First-principles data

With MACE-MPA-0 (machine-learned potential), we obtain for Ti4GaC2O (space group P-6m2) a bulk modulus B of 152 GPa.
With DFT (r2SCAN), we obtain for C2 Cs1 Pd1 Rb1 (space group P3m1) a bulk modulus B of 33 GPa.
With DFT (r2SCAN), we obtain for GaAl4BAs6 (space group P3m1) a bulk modulus B of 80 GPa.
With MACE-MPA-0+D3(BJ) (machine-learned potential), we obtain for Ba1 In2 O4 (space group R-3m) (constrained to the BaBi2O4 lattice) a bulk modulus B of 21 GPa.
With PET-OMat-S (machine-learned potential), we obtain for Ca2 Ir1 Ni3 P4 (space group P-4m2) a bulk modulus B of 128 GPa.
With PET-OMat-S (machine-learned potential), we obtain for Cu7 Ni3 (space group Cm) a bulk modulus B of 162 GPa.
With PET-OMat-S (machine-learned potential), we obtain for Ag2 Cd1 Se2 Si1 Te2 (space group Cm) a bulk modulus B of 42 GPa.
Calculations on Cu7 Lu1 O12 (space group Im-3) with MACE-MPA-0 (machine-learned potential) yield a bulk modulus B of 180 GPa.